Formula  Symmetry  Case  Theory  Remark  Result
TiSi2  Cmcm  Cl trapped at a vacancy of Ti  PBEsol on rescaled r2SCAN geometries  not checked against measurements  log₁₀ c_v for 50% Cl trapping at 100 °C (c_v in vacancies per host atom) -42.4; log₁₀ c_v for 50% Cl trapping at 400 °C (c_v in vacancies per host atom) -23.9; log₁₀ c_v for 50% Cl trapping at 800 °C (c_v in vacancies per host atom) -15.4
corundum (aluminium oxide)  -  fluorine-zinc pair (F_O–Zn_Al), most stable geometry for each charge state  r²SCAN  not checked against measurements  lowest principal elastic dipole moment at charge 0 (positive sign: defect expands the lattice) 6.9 eV; middle principal value of the elastic dipole tensor P_ij at q = 0 (positive = expands the crystal) 9.7 eV; largest eigenvalue of the defect force-dipole tensor at charge 0 (positive when the defect expands the lattice) 11.4 eV
Sn_5 on Ru(0001) with every fcc hollow filled by H  -  energetically best arrangement flat on the substrate  r2SCAN+rVV10  -  shortest Sn-Sn bond length in the cluster 3.05 Å; minimum distance to surface H atoms 2.12 Å; q_B(cluster) 1.90 e; Σm_Hirshfeld over the cluster atoms (spin only) 0.0 Bohr magnetons; cluster adhesion energy referenced to the unrelaxed gas-phase cluster in its supported shape (positive means bound) 8.45 eV
amorphous SiO2 with 4.1 OH per nm²  -  reaction O-H* + O-V(NMe2)3* → (O)2V(NMe2)2* + HNMe2 (later ligand exchange; following O-H* + V(NMe2)4 → O-V(NMe2)3* + HNMe2; the grafted V is bonded to one O of the surface), 1.45 nm² cell  transition-state theory on ωB97M-V//r2SCAN+rVV10  r2SCAN+rVV10 missed its lab check on barriers; a higher saddle may lie on the way; one patch of a glass that a learned potential made; the products lie above the transition state  log10(k/s⁻¹) at 100 °C 5.1; log10(k/s⁻¹) at 200 °C 6.6; log10(k/s⁻¹) at 300 °C 7.6; log10(k/s⁻¹) at 400 °C 8.3
amorphous InGaZnO4 with 6.9 OH groups/nm²  -  W atom (in a molecule with no bond to the surface; bonded to 6 C) of intact adsorbed W(CO)6, areal coverage of 0.86 per square nanometer  r2SCAN ΔSCF on r2SCAN+rVV10 geometries  its lab check passed, but had no case like this; one small patch, and a learned potential made the glass; the surface is metastable, as it has a lower form; its calibration, in a metal, may not carry over; less sure for a transition metal in a compound  W 4f7/2 core-level binding energy (CLBE, from the surface's pre-adsorption vacuum level, aligned to one measured peak) 36.92 eV
Sn at the Σ9 (114)[1-10] symmetric tilt grain boundary in fcc Rh  -  substituting on the most open Rh site, one solute atom per 1.23 nm²  r²SCAN  this method missed its lab check  solute segregation energy, referenced to a substitutional site in bulk Rh (negative values favour segregation) -0.64 eV
clean Ir(111)  -  surface Ir atom (bonded to 9 Ir, and to N of the adsorbate; 0.1 Å above the adsorbate-free surface's top heavy atom; one of 3 alike) beside intact adsorbed W(NtBu)2(NMe2)2, areal coverage of 0.63 per square nanometer  RPBE ΔSCF on r2SCAN+rVV10 geometries  its lab check passed, but had no case like this  E_B(Ir 4f7/2) (E_F = 0, calibrated to one experimental line) 60.67 eV; Ir 4f7/2 BE shift from the substrate signal -0.13 eV
4H-carborundum  P6_3mc  aluminum-nitrogen pair (Al_Si–N_C), 4H polytype, 0 charge state, Si site with 4 C neighbors at 1.88–1.89 Å and C site with 4 Si neighbors at 1.88–1.90 Å  r²SCAN  -  average net Bader charge of 3 silicon atoms at a distance of 2.4 Å from the defect centre 2.79 e; average net Bader charge of 3 carbon atoms at a distance of 2.5 Å from the defect centre -2.78 e; average net Bader charge of 4 carbon atoms at a distance of 3.2 Å from the defect centre -2.73 e; average net Bader charge of 2 carbon atoms at a distance of 3.6 Å from the defect centre -2.74 e; average net Bader charge of 2 carbon atoms at a distance of 3.8 Å from the defect centre -2.74 e
Si(111)–CH3  -  one impact of a neutral 25 eV Ar atom, polar angle 0°, incoming line 1.03 Å from H (2.3 Å above top) and 1.30 Å from H (2.3 Å above top), 0 K substrate, depths below the host's highest atom, negative above it  r2SCAN molecular dynamics  one trajectory, not a mean  slab kinetic energy at 41 fs 6.63 eV; slab kinetic energy at 49.2 fs 3.94 eV; slab kinetic energy at 84.9 fs 6.15 eV; slab kinetic energy at 110.8 fs 7.05 eV; slab kinetic energy at 135.3 fs 10.03 eV; slab kinetic energy at 294.5 fs 7.21 eV
reaction Ru(acac)2(CO)2* → Ru(acac)(CO)2* + acac* on Al-terminated RuAl(100) precovered with 11.2 H per nm²  -  1.61 nm² cell, acac: acetylacetonate  optB88-vdW//rev-vdW-DF2  the same calculation in rev-vdW-DF2 missed its lab check on clean surfaces' barriers; the saddle is mainly another motion than the bond's breaking  activation energy from the adsorbed reactant 0.57 eV
GaAs (F-43m) with Sb on 3.12% of the As sites (6.9×10²⁰ cm⁻³)  -  periodic array of neutral dopants, at the undoped r2SCAN lattice, no spin-orbit coupling  r²SCAN  not checked against measurements  electron–dopant coupling strength (RMS matrix element × cell volume, Δk = 0.96 Å⁻¹, 0.42 eV from the CB edge) 47 eV Å³
m-hafnium dioxide  -  barium-tin pair (Ba_Hf–Sn_Hf), most stable geometry for each charge state  r²SCAN  the supercell may bias an open shell's anisotropy; not checked against measurements  linear strain dependence of the formation energy under in-plane biaxial tension on (001), defect charge -1, Fermi level pinned at the valence band edge -332 meV/%; dE_f/dε (uniaxial stress ∥ [100], tensile ε > 0, q = -1, E_F = E_VBM) -129 meV/%